DFT results

amorphous SiO2 with 4.1 OH/nm², band of the O-H stretch of OH bonded to Si (one mode per cell) at the reacting site after the step O-H* + O-SiMe2(NMe2)* → (O)2SiMe2* + HNMe2 (earlier: SiMe2(NMe2)2 binds at O-H and loses NMe2 as HNMe2), 1.5 nm² cell; GGA-PBEsol (remark: not checked against measurements; one small patch, and a learned potential made the glass; the product may have lower forms; rough, from few k-points); infrared intensity (per cell, summed over both in-plane directions) 160 km/mol
H-capped (001) face of silicon with 2×1 periodicity, band of the rock of BH2 bonded to two Si (one mode per cell) at the reacting site after the step BH3(g) + H* → BH2* + H2(g) (at a surface Si atom), 2.4 nm² cell; GGA-PBEsol (remark: not checked against measurements; the product may have lower forms; rough, from few k-points); infrared intensity (per cell, summed over both in-plane directions) 55 km/mol